When rocksalt NbC in Fm-3m is calculated with r2SCAN, the DOS within ~0.4 eV of EF is 0.354 states/eV per atom.
We ran r2SCAN on neutral V_Nb in a sheet of niobium oxide (NbO₂) (36-atom simulation cell, biaxially strained in-plane by +1%) (remark: doubtful) and found that its DOS within ~0.4 eV of EF is 0.156 states/eV per atom.
We ran PBE on As_S in a sheet of TiSSe (doped with 8.33% arsenic) (remark: doubtful: the average over energy may be far from the value at the Fermi level itself, and can even change the other way) and found that its DOS within ~0.4 eV of EF is 0.232 states/eV per atom.
When neutral V_Sb (site 1 of 4) in In₅AlN₂Sb₄ in Pm (24 atoms per supercell) is calculated with LDA, the DOS within ~0.4 eV of EF is 0.267 states/eV per atom.
When neutral Ca_Sn in Ca-Hf-Ag-Sn compound CaHfAg₂Sn₄ in P4/mmm (32 atoms per supercell) is calculated with PBEsol, the DOS within ~0.4 eV of EF is 0.430 states/eV per atom.
We ran WC on rocksalt HfN in Fm-3m and found that its DOS within ~0.4 eV of EF is 0.293 states/eV per atom.
We ran r2SCAN on P_As (5-fold site) in HfZrAs₃Se in Cmm2 (+3% biaxial strain in the (110) plane (indexed on the ordered cell), 1 in 12) and found that its DOS within ~0.4 eV of EF is 0.198 states/eV per atom.
When Zn_Mg in Mg-Ag compound MgAg₃ in Cmmm (1/8 substitution) is calculated with PBE, the DOS within ~0.4 eV of EF is 0.281 states/eV per atom.
We ran PBE on neutral V_N (next to 4 Hf and 2 Zr) in hafnium zirconium nitride (HfZrN₂) in P-1 (32 atoms per supercell) and found that its DOS within ~0.4 eV of EF is 0.329 states/eV per atom.
We ran PBEsol on TiVS₂Se₂ in P3m1 and found that its DOS within ~0.4 eV of EF is 0.478 states/eV per atom, its spin polarization near the Fermi level is -7.86 % and its largest single-site spin moment (m_max) is 0.798 μB.
We ran r2SCAN on silver cobalt gallium oxide (AgCoGaO₃) in Pmn2₁ and found that its DOS within ~0.4 eV of EF is 0.167 states/eV per atom, its spin polarization near the Fermi level is -83.56 % and its largest single-site spin moment (m_max) is 2.475 μB.
When neutral V_O in cesium oxide (CsO₂) in I4/mmm (-2% biaxial strain in the (001) plane, 24-atom supercell) is calculated with PBEsol, the DOS within ~0.4 eV of EF is 1.678 states/eV per atom.